Simulation summary

According to r²SCAN+rVV10+SOC, the (101) surface of Pt5Al in P4/mmm (10.8 Å film) has a theoretical band gap of 0.0 eV.

According to MS-PBEl, cesium magnesium bromide (CsMgBr3) in P63/mmc, No. 194 has a theoretical band gap of 4.9 eV.

At the HSE06 level, MgTiN2 in R-3m, No. 166 shows a theoretical band gap of 1.3 eV.

At the HISS level, AgSnSb in P3m1, No. 156 shows a theoretical band gap of 0.0 eV.

According to r²SCAN, a Fr2MgF4(100) slab in I4/mmm, No. 139 (4.2 Å film) has a theoretical band gap of 5.7 eV.

According to r²SCAN+D3(BJ)+SOC, a Zr3Ti2N5(010) slab in Immm, No. 71 (4.4 Å film) has a theoretical band gap of 0.0 eV.

According to GGA-PBEsol, a ScNiSn(110) slab in F-43m, No. 216 (8.6 Å film) has a theoretical band gap of 0.0 eV.

At the HSE06 level, Ti6Ga2O in Fm-3m shows a theoretical band gap of 0.3 eV.

At the HISS+SOC level, a K2PbSn2Se4(010) slab in C2/m, No. 12 (4.2 Å film) shows a theoretical band gap of 1.8 eV.

At the HLE16 level, Pb2STe in C2/m, No. 12 shows a theoretical band gap of 1.6 eV.

According to HSE06, a (11-20) film of InGa4Bi (about 7 Å thick, with Ge for the outermost Ga) has a theoretical band gap of 0.0 eV.

At the PBEsol+SOC level, a sheet of Ta2NiS4 in P-3m1 (1 layer) shows a theoretical band gap of 0.0 eV.

At the B3LYP level, YbLuO2Cl2 in P2/m, No. 10 (remark: 4f levels left out) shows a theoretical band gap of 6.4 eV.

According to HSE06, BeCd3Te4 in I-42m, No. 121 has a theoretical band gap of 2.0 eV.

According to HSE06, an Au3SnBi3(0001) slab in R-3, No. 148 (11.3 Å film) has a theoretical band gap of 0.0 eV.

At the r²SCAN level, an YTi2S4I(101) slab in P4/mmm, No. 123 (8.3 Å film) shows a theoretical band gap of 0.0 eV.

At the GGA-PBEsol level, the (100) surface of Y3CuO in Cmcm (7.1 Å film) shows a theoretical band gap of 0.0 eV.

According to vdW-DF-C09, a thin film exposing the (010) face of copper germanium telluride (Cu2GeTe3) (about 13 Å thick, with Se for the outermost Te) has a theoretical band gap of 0.0 eV.

According to MGGAC, Ca2PdH4 in I4/mmm, No. 139 has a theoretical band gap of 0.3 eV.

According to HSE06, a La2YRhPd2Sn3(010) slab in Amm2, No. 38 (19.6 Å film) has a theoretical band gap of 0.0 eV.

According to HSE06, a VWMoRu(110) slab in F-43m, No. 216 (4.3 Å film) has a theoretical band gap of 0.0 eV.

According to HSE06, Ba4HfZrO8 in Cmmm has a theoretical band gap of 4.8 eV.

According to HSE06, Ag5SF4 in I4/m, No. 87 has a theoretical band gap of 0.0 eV.

At the HSE06 level, a (110) film of MgZr2Pt (about 12 Å thick) shows a theoretical band gap of 0.0 eV.

At the GGA-PBEsol level, the (010) surface of La2PtCuGe4 in Amm2 (8.7 Å film) shows a theoretical band gap of 0.0 eV.

At the CAM-B3LYP level, CsHg2TlTe2Se2 in C2 shows a theoretical band gap of 4.4 eV.

According to HSE06, Ta2W2VC5 in I4/mmm, No. 139 has a theoretical band gap of 0.0 eV.

At the DSH level, CaGe2O5 in P-1 shows a theoretical band gap of 6.0 eV.

According to HISS, the (110) surface of RbSb2 in C2/m (4.0 Å film) (remark: doubtful: the k-mesh, or the interpolation on it, may be too coarse) has a theoretical band gap of 0.2 eV.

At the PBEsol+DMFT level, a CaMnFeSi2(100) slab in I-4m2, No. 119 (3.8 Å film) shows a theoretical band gap of 0.0 eV.

According to GAM, a NbRu2RhAl2(110) slab in P4mm, No. 99 (6.5 Å film) has a theoretical band gap of 0.0 eV.

According to HSE12s, Sc3PtZn3Si2 in P-62m, No. 189 has a theoretical band gap of 0.0 eV.